First-principles data

LDA predicts that perovskite-type CaTiO3 in which sodium replaces 4 of the calcium atoms and tantalum replaces 4 of the titanium atoms in 8 formula units (single quasirandom atomic arrangement, relaxed to σij = 0) (remark: not checked against measurements; the perovskite cell's tilts and polarity may come from its cation order) has an energy relative to 0.5 perovskite CaTiO3 + 0.5 perovskite NaTaO3 of 60.1 meV per formula unit.